Calculations on interstitial Fe in zinc-blende ZnSe [F-43m] (charge +1, 3 unpaired electrons) with PBEsol yield a Fe self-force constant along the softest principal axis of 2.6 eV/Å², an intermediate principal value of the onsite force-constant tensor Φii of the iron atom of 2.6 eV/Å² and a largest eigenvalue of the on-site force-constant matrix of Fe of 3.6 eV/Å².
Calculations on Fe_Sn in rutile SnO2 [P4_2/mnm, No. 136] (charge -1, 5 unpaired electrons) with PBEsol yield a Fe self-force constant along the softest principal axis of 8.8 eV/Å², an intermediate principal value of the onsite force-constant tensor Φii of the iron atom of 10.3 eV/Å² and a largest eigenvalue of the on-site force-constant matrix of Fe of 15.7 eV/Å².